r²SCAN run on Gd3YSc4O12 (space group Pm) finished: theoretical band gap = 4.51 eV
PBEsol+DMFT run on CoFCl (space group P21/m), sheet, 2 layers finished: theoretical band gap = 4.96 eV
optB86b-vdW run on TiSnPtS6 (space group Cm), two-dimensional structure, 2-layer-thick film finished: theoretical band gap = 0.83 eV
r²SCAN+D3(BJ)-ATM run on (100) La2ScTe2S2 surface (space group I4/mmm), 7.2 Å thick film finished: theoretical band gap = 0.00 eV
GGA-PBEsol run on BaPb2Te3 (space group C2/m) finished: theoretical band gap = 1.18 eV
r²SCAN run on (010) MgNiSi surface (space group Pnma), 11.9 Å thick film finished: theoretical band gap = 0.00 eV
HSE run on (100) Zr2AlSi2 surface (space group Immm), 7.7 Å thick film finished: theoretical band gap = 0.00 eV
HSE run on (100) K2NiF4-type calcium orthosilicate surface, 7.1 Å thick film finished: theoretical band gap = 3.77 eV
HSE run on SrPd (space group P21/m) finished: theoretical band gap = 0.00 eV
HISS run on (11-20) ordered Cd0.25Hg0.75Te surface (space group R3m), 4.6 Å thick film finished: theoretical band gap = 2.34 eV
MGGAC run on HfZrGa2 (space group I-4m2), (001) surface, 10.1 Å film finished: theoretical band gap = 0.00 eV
HSE run on RuCuO4, (010)-oriented slab, approximately 9 Å in thickness, {100}-oriented with respect to the parent tetragonal axes finished: theoretical band gap = 0.00 eV
B1WC run on ordered Cs0.25Rb0.25K0.5NaSe (space group I4mm) finished: theoretical band gap = 2.90 eV
RS-DDH run on ordered Ta0.5Nb0.5Cl3Br (space group C2) finished: theoretical band gap = 2.77 eV
r²SCAN run on potassium cyanide (KCN) (space group Cc) finished: theoretical band gap = 5.90 eV
GGA-PBEsol run on Y4BiTe3 (space group Cmmm) finished: theoretical band gap = 0.00 eV
HSE run on YPdGa2 (space group Cmcm) finished: theoretical band gap = 0.00 eV
optB88-vdW run on HfSnPtS6 (space group P312), two-dimensional structure, 4-layer-thick film (remark: doubtful: the cell may not be fully relaxed) finished: theoretical band gap = 1.30 eV
r²SCAN+D3(BJ) run on ScIn2S4 (space group C2/m) finished: theoretical band gap = 0.00 eV
HSE run on strontium metasilicate (SrSiO3) (space group Pna21), (010) surface, 16.9 Å thick film finished: theoretical band gap = 5.34 eV
HSE run on Ru4Ni3 (space group C2/m), (001) surface, 22.8 Å film finished: theoretical band gap = 0.00 eV
HSE run on (101) PdAgSn4 surface (space group P4/mmm), 7.6 Å thick film finished: theoretical band gap = 0.00 eV
r²SCAN run on ZrTaN3 (space group Pnma), (100) surface, 11.4 Å film finished: theoretical band gap = 0.62 eV
HSE run on Ir3Ni, (100) film, about 8 Å thick, with Be for the outermost Ir finished: theoretical band gap = 0.00 eV
HSE run on VNi2Ga (space group I4/mmm), (100) surface, 5.9 Å film finished: theoretical band gap = 0.00 eV
HSE run on In2B2As3Sb (space group Cm), (010) surface, 7.4 Å film finished: theoretical band gap = 0.79 eV
GGA-PBEsol run on CaPtAs (space group P-6m2) finished: theoretical band gap = 0.00 eV [observed: CaPtAs (I41md): band gap 0 eV (a metal, no gap)]
r²SCAN+rVV10 run on (001) KHgS surface (space group C2/m), 14.2 Å thick film finished: theoretical band gap = 1.32 eV
GGA-PBEsol run on (11-20) ordered Ta0.5Nb0.5W2 surface (space group P-3m1), 9.0 Å thick film finished: theoretical band gap = 0.00 eV
GGA-PBEsol run on HgMg2TeSSe (space group Pm) finished: theoretical band gap = 0.47 eV
PBEsol+DMFT run on (100) Hf4VN4 surface (space group I4/m), 10.3 Å thick film finished: theoretical band gap = 0.00 eV
r²SCAN+D3(BJ)-ATM run on CdS (space group R3m), (11-20) surface, 10.3 Å film finished: theoretical band gap = 2.09 eV [observed: bulk CdS (hexagonal, P63mc): band gap 2.42 eV]